First-principles data

[HSE06 ΔSCF on r2SCAN+rVV10 geometries] bare TiO2 rutile (110) surface, N atom (in C2H6N; bonded to 2 C, and to Ti of the surface) of the adsorbed product of the step SiMe3(NMe2) → SiMe3* + NMe2*, coverage 0.87 per nm² (remark: its lab check passed, but had no case like this; the product may have lower forms): EB(N 1s) (adsorbate-free surface E_vac = 0, calibrated to one experimental line) = 403.55 eV
[collision-limit rate theory on CCSD(T)//ωB97X-D3(BJ)] the gas-phase protolysis WOF4 + HCOOH → WO(HCOO)F3 + HF (remark: the same calculation in ωB97M-V missed its lab check on rates; no saddle was found, and the real rate may be far lower): upper bound on log10 k_HPL at 100 °C (k in cm³/molecule/s) = -11.1, upper bound on log10 k_HPL at 200 °C (k in cm³/molecule/s) = -10.9, upper bound on log10 k_HPL at 300 °C (k in cm³/molecule/s) = -10.8, upper bound on log10 k_HPL at 400 °C (k in cm³/molecule/s) = -10.6